First-principles data

monoclinic HfO<sub>2</sub>, defect pair of a Cu interstitial defect and Sr incorporated on the Hf sublattice, charge +2, spin 1/2, about C1 symmetry, nucleus: Hf with 7 O at 2.03 to 2.26 Å, 3.12 Å from the atom with the most spin by r2SCAN on HSE06 geometries -> spin density integrated over the atom's Voronoi cell -0.004 electrons